According to HSE, rock-salt AgBr has an optical permittivity ε_opt of 4.87, an optical refractive index of 2.21, a Δn of 0.000, an electronic zero-frequency reflectivity R(0) of 0.142 and an electronic polarizability of 6.51 Å³ per formula unit. Experimentally, it has an electronic permittivity of 4.62 (298 K) and a refractive index of 2.2 (at 10000 nm).
According to r²SCAN, Rb₃NaBe₂F₈ (P-3m1) has an optical permittivity ε_opt of 1.96, an optical refractive index of 1.40, a Δn of 0.002, an electronic zero-frequency reflectivity R(0) of 0.028, an electronic polarizability of 12.2 Å³ per formula unit and an ωLO,max of 952 cm-1.
According to r²SCAN and HSE06, K₃Cu₂HP₄O₁₄ (P-1) (remark: has imaginary modes) has an optical permittivity ε_opt of 2.49, an optical refractive index of 1.58, a Δn of 0.118, an electronic zero-frequency reflectivity R(0) of 0.050, an electronic polarizability of 25.6 Å³ per formula unit and an ωLO,max of 1425 cm-1.
At the HSE level, BaYAgTe₃ (P2₁/m) shows an optical permittivity ε_opt of 7.13, an optical refractive index of 2.67, a Δn of 0.178, an electronic zero-frequency reflectivity R(0) of 0.207 and an electronic polarizability of 31.9 Å³ per formula unit.